Calculated properties

At the DFT-PBEsol level, Pb3Ge6C in R3m, no. 160 shows a density of states N(E) averaged over approximately E_F ± 0.2 eV of 0.413 states/eV per atom.